Simulation summary

[GGA-PBEsol] tetragonal NpSi3 (#123), neutral Si vacancy (site 1 of 2), supercell size: 32 atoms: avg. 1NN radial relaxation around the defect (+ outward, − inward) = -0.020 Å, maximum displacement of a host atom from its unrelaxed position = 0.049 Å
[r²SCAN] monoclinic Ca5Al4 (#12), neutral Ca vacancy (7-fold site), supercell size: 36 atoms: avg. 1NN radial relaxation around the defect (+ outward, − inward) = 0.068 Å, maximum displacement of a host atom from its unrelaxed position = 0.173 Å
[r²SCAN] tetragonal ordered Ag3In0.5Al0.5 (#123), neutral Ag vacancy (next to 8 Ag and 4 Al), supercell size: 32 atoms: avg. 1NN radial relaxation around the defect (+ outward, − inward) = -0.061 Å, maximum displacement of a host atom from its unrelaxed position = 0.133 Å
[r²SCAN] monoclinic AuBiO2 (#12), neutral Au vacancy (site 2 of 2), supercell size: 32 atoms: avg. 1NN radial relaxation around the defect (+ outward, − inward) = 0.005 Å, maximum displacement of a host atom from its unrelaxed position = 0.133 Å
[r²SCAN] monoclinic Pb4Sn3S5Se2 (#8), neutral antisite Pb on the Sn sublattice (site 1 of 3), supercell size: 42 atoms: avg. 1NN radial relaxation around the defect (+ outward, − inward) = 0.055 Å, maximum displacement of a host atom from its unrelaxed position = 0.114 Å
[r²SCAN] monoclinic La4As2SbBi (#10), neutral La vacancy (next to 3 As, 2 Bi and 1 Sb), supercell size: 32 atoms: avg. 1NN radial relaxation around the defect (+ outward, − inward) = -0.002 Å, maximum displacement of a host atom from its unrelaxed position = 0.261 Å
[r²SCAN] Ni5Ga2Sb (I4/mmm), neutral Sb vacancy, 32-atom cell: avg. 1NN radial relaxation around the defect (+ outward, − inward) = -0.046 Å, maximum displacement of a host atom from its unrelaxed position = 0.064 Å
[GGA-PBEsol] tetragonal VMnNi14 (#123), neutral antisite Mn on the Ni sublattice (site 1 of 5), supercell size: 32 atoms: avg. 1NN radial relaxation around the defect (+ outward, − inward) = 0.008 Å, maximum displacement of a host atom from its unrelaxed position = 0.017 Å
[r²SCAN] rhombohedral Ti4CrCN4 (#166), neutral N vacancy (next to 3 Cr and 3 Ti), supercell size: 40 atoms: avg. 1NN radial relaxation around the defect (+ outward, − inward) = 0.037 Å, maximum displacement of a host atom from its unrelaxed position = 0.051 Å
[r²SCAN] tetragonal Ca2ZrPt3Ge4 (#115), neutral Pt vacancy (8-fold site), supercell size: 30 atoms: avg. 1NN radial relaxation around the defect (+ outward, − inward) = 0.002 Å, maximum displacement of a host atom from its unrelaxed position = 0.047 Å
[r²SCAN] trigonal MgHg4Zn3S8 (#156), neutral S vacancy (site 2 of 8), supercell size: 48 atoms: avg. 1NN radial relaxation around the defect (+ outward, − inward) = -0.272 Å, maximum displacement of a host atom from its unrelaxed position = 1.155 Å
[r²SCAN] AgCu2GaS4 (Pmn21), neutral Ag-on-Ga antisite, 32-atom cell: avg. 1NN radial relaxation around the defect (+ outward, − inward) = 0.147 Å, maximum displacement of a host atom from its unrelaxed position = 0.174 Å
[r²SCAN] tetragonal Mg2WRh3 (#123), neutral Mg vacancy, supercell size: 24 atoms: avg. 1NN radial relaxation around the defect (+ outward, − inward) = -0.061 Å, maximum displacement of a host atom from its unrelaxed position = 0.144 Å
[r²SCAN] CaMg2AsSb (P3m1), neutral Mg vacancy (4-fold site), 45-atom cell: avg. 1NN radial relaxation around the defect (+ outward, − inward) = -0.053 Å, maximum displacement of a host atom from its unrelaxed position = 0.240 Å
[r²SCAN] tetragonal Cs2MoF5 (#123), neutral F vacancy (6-fold site), supercell size: 32 atoms (remark: doubtful): avg. 1NN radial relaxation around the defect (+ outward, − inward) = -0.956 Å, maximum displacement of a host atom from its unrelaxed position = 1.054 Å
[r²SCAN] tetragonal Ni2AlO4 (#141), neutral Al vacancy, supercell size: 28 atoms: avg. 1NN radial relaxation around the defect (+ outward, − inward) = 0.254 Å, maximum displacement of a host atom from its unrelaxed position = 0.266 Å
[HSE] Cd2ZnS2Se (Cm), neutral Se vacancy (site 2 of 2), 24-atom cell: avg. 1NN radial relaxation around the defect (+ outward, − inward) = -0.265 Å, maximum displacement of a host atom from its unrelaxed position = 0.626 Å
[r²SCAN] rhombohedral Ti3TaWC5 (#160), neutral antisite Ti on the Ta sublattice, supercell size: 40 atoms: avg. 1NN radial relaxation around the defect (+ outward, − inward) = -0.015 Å, maximum displacement of a host atom from its unrelaxed position = 0.021 Å
[r²SCAN] Zr6RhSb2 (P31m), neutral Zr vacancy (13-fold site), 27-atom cell: avg. 1NN radial relaxation around the defect (+ outward, − inward) = -0.011 Å, maximum displacement of a host atom from its unrelaxed position = 0.101 Å
[r²SCAN] tetragonal Mg6LaSc (#123), neutral antisite Sc on the Mg sublattice (next to 2 La, 10 Mg and 2 Sc), supercell size: 32 atoms: avg. 1NN radial relaxation around the defect (+ outward, − inward) = -0.017 Å, maximum displacement of a host atom from its unrelaxed position = 0.050 Å
[GGA-PBEsol] Fr2KRuF6 (Fm-3m), neutral K-on-Fr antisite, 30-atom cell: avg. 1NN radial relaxation around the defect (+ outward, − inward) = -0.057 Å, maximum displacement of a host atom from its unrelaxed position = 0.086 Å
[r²SCAN] orthorhombic Al4NP2As (#25), neutral P vacancy (site 1 of 2), supercell size: 32 atoms: avg. 1NN radial relaxation around the defect (+ outward, − inward) = -0.177 Å, maximum displacement of a host atom from its unrelaxed position = 0.438 Å
[r²SCAN] tetragonal Pd9CuBi2 (#123), neutral antisite Cu on the Bi sublattice, supercell size: 24 atoms: avg. 1NN radial relaxation around the defect (+ outward, − inward) = -0.062 Å, maximum displacement of a host atom from its unrelaxed position = 0.101 Å
[GGA-PBEsol] tetragonal LaPdMnGe2 (#119), neutral Mn vacancy, supercell size: 25 atoms: avg. 1NN radial relaxation around the defect (+ outward, − inward) = -0.105 Å, maximum displacement of a host atom from its unrelaxed position = 0.130 Å
[r²SCAN] W2AgCuAl8 (P312), neutral W vacancy (next to 3 Ag and 9 Al), 36-atom cell: avg. 1NN radial relaxation around the defect (+ outward, − inward) = 0.003 Å, maximum displacement of a host atom from its unrelaxed position = 0.284 Å
[r²SCAN] trigonal barium disilicide (#164), neutral antisite Si on the Ba sublattice, supercell size: 27 atoms: avg. 1NN radial relaxation around the defect (+ outward, − inward) = 0.069 Å, maximum displacement of a host atom from its unrelaxed position = 0.194 Å
[r²SCAN] trigonal Si5C3 (#156), neutral antisite Si on the C sublattice (site 2 of 3), supercell size: 32 atoms: avg. 1NN radial relaxation around the defect (+ outward, − inward) = 0.269 Å, maximum displacement of a host atom from its unrelaxed position = 0.648 Å
[r²SCAN] HfNbTi2O8 (Immm), neutral O vacancy (next to 1 Nb and 2 Ti), 36-atom cell: avg. 1NN radial relaxation around the defect (+ outward, − inward) = -0.095 Å, maximum displacement of a host atom from its unrelaxed position = 0.437 Å
[r²SCAN] hexagonal Cs4RbKSb2 (#187), neutral Sb vacancy (next to 8 Cs and 3 Rb), supercell size: 32 atoms: avg. 1NN radial relaxation around the defect (+ outward, − inward) = 0.185 Å, maximum displacement of a host atom from its unrelaxed position = 0.381 Å
[r²SCAN] orthorhombic Pb5CdSe3Te3 (#25), neutral Pb vacancy (site 5 of 5), supercell size: 24 atoms: avg. 1NN radial relaxation around the defect (+ outward, − inward) = 0.078 Å, maximum displacement of a host atom from its unrelaxed position = 0.450 Å
[r²SCAN] PdMoP2 (P63/mmc), neutral P vacancy, 32-atom cell: avg. 1NN radial relaxation around the defect (+ outward, − inward) = 0.026 Å, maximum displacement of a host atom from its unrelaxed position = 0.106 Å
[r²SCAN] RuIr (Cm), neutral Ir vacancy (site 4 of 5), 30-atom cell: avg. 1NN radial relaxation around the defect (+ outward, − inward) = -0.033 Å, maximum displacement of a host atom from its unrelaxed position = 0.073 Å